Calculated properties

Task: estimate the HSE result for a regular Si-Si bond with added F near the interface of SiO₂ on relaxed Si₀.₅Ge₀.₅(001) (z = 0.7 Å into Si₀.₅Ge₀.₅, with z = 0 at interface 2) (remark: one site in one model; a metastable level; this method missed its lab check).
Answer: thermodynamic charge-state transition energy (+1/0) from the valence band top of Si₀.₅Ge₀.₅ 0.50 eV